Calculated properties

Within HSE06 + SOC, GaAs/AlGaAs (Al fraction 0.375) grown on GaAs(001) is found to have a conduction band step from GaAs to Al₀.₃₇₅Ga₀.₆₂₅As of 0.293 eV, a valence band step from Al₀.₃₇₅Ga₀.₆₂₅As to GaAs of 0.216 eV, a theoretical band gap Eg of GaAs of 1.30 eV and a theoretical band gap Eg of Al₀.₃₇₅Ga₀.₆₂₅As of 1.81 eV.

SrSn₀.₇₅Ti₀.₂₅O₃/Ca₀.₅Pb₀.₅Zr₀.₅Hf₀.₅O₃ grown on SrSn₀.₇₅Ti₀.₂₅O₃(001) was studied in a dielectric-dependent hybrid + SOC (remark: this method failed a lab check: barrier for electrons), where its conduction band step from SrSn₀.₇₅Ti₀.₂₅O₃ to Ca₀.₅Pb₀.₅Zr₀.₅Hf₀.₅O₃ equals 0.750 eV.

InAlAs (In fraction 0.6875)/GaAsSb (Sb fraction 0.75) grown on InP(110) was studied in HSE06 + SOC, where its conduction band step from In₀.₆₈₇₅Al₀.₃₁₂₅As to GaAs₀.₂₅Sb₀.₇₅ equals 0.364 eV, its valence band step from GaAs₀.₂₅Sb₀.₇₅ to In₀.₆₈₇₅Al₀.₃₁₂₅As equals -0.720 eV, its theoretical band gap Eg of In₀.₆₈₇₅Al₀.₃₁₂₅As equals 1.02 eV and its theoretical band gap Eg of GaAs₀.₂₅Sb₀.₇₅ equals 0.669 eV.

Within HSE06 + SOC, CdS/MgSe grown on MgS₀.₇₅Te₀.₂₅(001) is found to have a conduction band step from CdS to MgSe of 1.24 eV, a valence band step from MgSe to CdS of 0.185 eV, a theoretical band gap Eg of CdS of 2.11 eV and a theoretical band gap Eg of MgSe of 3.53 eV.